[r2SCAN] MnZr27Te26 (P-6m2, No. 187): largest local moment = 3.83 μB, saturation magnetic polarisation J_s = 0.00 T, absolute value of the spin polarization at E_F = 0.00 %, energy by which FM order is favored over the best competing order = -7 meV per magnetic atom
[HSE06+D3] Sc15In16VS48 (P1) (remark: the magnetic order is undecided): largest local moment = 1.75 μB, saturation magnetic polarisation J_s = 0.01 T
[r2SCAN] Fe2HfAl (Fm-3m, No. 225): largest local moment = 2.22 μB, saturation magnetic polarisation J_s = 0.00 T, absolute value of the spin polarization at E_F = 0.00 %, energy by which FM order is favored over the best competing order = -46 meV per magnetic atom
[r2SCAN] Fe6CoGe (I4/mmm, No. 139): largest local moment = 2.81 μB, saturation magnetic polarisation J_s = 2.19 T, absolute value of the spin polarization at E_F = 32 %, energy by which FM order is favored over the best competing order = 166 meV per magnetic atom
[r²SCAN+U] corkite (PbFe3(PO4)(SO4)(OH)6): largest local moment = 4.01 μB, saturation magnetic polarisation J_s = 0.00 T, energy by which FM order is favored over the best competing order = -67 meV per magnetic atom
[HSE06] Mn16AuCr7O32 (P-1, No. 2) (remark: the magnetic order is undecided): largest local moment = 4.06 μB, saturation magnetic polarisation J_s = 0.06 T, energy by which FM order is favored over the best competing order = -43.3 meV per magnetic atom
[r2SCAN] Y7Al24WO48 (C2, No. 5) (remark: the magnetic order is undecided): largest local moment = 1.47 μB, saturation magnetic polarisation J_s = 0.04 T, energy by which FM order is favored over the best competing order = 0.0 meV per magnetic atom
[r2SCAN] PuNiGa (P-62m, No. 189): largest local moment = 4.67 μB, saturation magnetic polarisation J_s = 0.00 T, absolute value of the spin polarization at E_F = 0.00 %, energy by which FM order is favored over the best competing order = -69 meV per magnetic atom
[r2SCAN] Ru2Zn2B (Cmcm, No. 63) (remark: the magnetic order is undecided): largest local moment = 0.24 μB, saturation magnetic polarisation J_s = 0.00 T, absolute value of the spin polarization at E_F = 0.00 %, energy by which FM order is favored over the best competing order = -1 meV per magnetic atom
[PBE0] AgZr7O16 (P1, No. 1) (remark: the magnetic order is undecided): largest local moment = 0.48 μB, saturation magnetic polarisation J_s = 0.04 T
[r²SCAN+rVV10] ZrAu (P4/mmm, No. 123): largest local moment = 0.36 μB, saturation magnetic polarisation J_s = 0.00 T, absolute value of the spin polarization at E_F = 0.00 %, energy by which FM order is favored over the best competing order = -8 meV per magnetic atom
[r2SCAN] MnFeGa2 (Pmmm, No. 47): largest local moment = 3.37 μB, saturation magnetic polarisation J_s = 0.00 T, absolute value of the spin polarization at E_F = 0.00 %, energy by which FM order is favored over the best competing order = -73 meV per magnetic atom
[HSE06] CuNi7Ta16O48 (P-1, No. 2) (remark: the magnetic order is undecided): largest local moment = 1.73 μB, saturation magnetic polarisation J_s = 0.01 T, energy by which FM order is favored over the best competing order = -2 meV per magnetic atom
[r2SCAN] La4NiSi5O18 (Pm, No. 6): largest local moment = 1.19 μB, saturation magnetic polarisation J_s = 0.06 T
[r²SCAN+rVV10] La2ScSi2 (P4/mbm, No. 127): largest local moment = 0.14 μB, saturation magnetic polarisation J_s = 0.04 T, absolute value of the spin polarization at E_F = 8 %
[r²SCANh] Ti15MoS32 (R-3m, No. 166) (remark: the magnetic order is undecided): largest local moment = 1.20 μB, saturation magnetic polarisation J_s = 0.02 T